F8InPu2 in Cm was studied in r2SCAN+U, where its formation enthalpy equals -3.63 eV atom⁻¹.
Within r2SCAN+U, Ca2LaCu2GaO7 in Ima2 is found to have a formation enthalpy of -2.40 eV atom⁻¹.
Within r2SCAN+rVV10, Cs3ScSb2 in Ibam is found to have a formation enthalpy of -0.79 eV atom⁻¹.
Within r2SCAN, La2Ni3IrSi4 in P-4m2 is found to have a formation enthalpy of -0.87 eV atom⁻¹.
Within r2SCAN, O14P3Sr5 in P63/m is found to have a formation enthalpy of -2.96 eV atom⁻¹.
IrNiYb in Imma was studied in r2SCAN, where its formation enthalpy equals -0.59 eV atom⁻¹.
Within r2SCAN, As2Ni4Ti in P42/mnm is found to have a formation enthalpy of -0.43 eV atom⁻¹.
Within r2SCAN+rVV10, C3H5ClCu2N4S in C2/c is found to have a formation enthalpy of -0.05 eV atom⁻¹.
Within r2SCAN+rVV10, AlAs3NaSr2 in C2/m is found to have a formation enthalpy of -1.08 eV atom⁻¹.
Within r2SCAN+U+rVV10, Cl8MnPbSr2 in P2/m is found to have a formation enthalpy of -2.11 eV atom⁻¹.
Ce2CoMnO2Sb2 in Pm was studied in r2SCAN, where its formation enthalpy equals -1.86 eV atom⁻¹.
Within r2SCAN+U+rVV10, Cl8Hg2MnRb in P-1 is found to have a formation enthalpy of -1.17 eV atom⁻¹.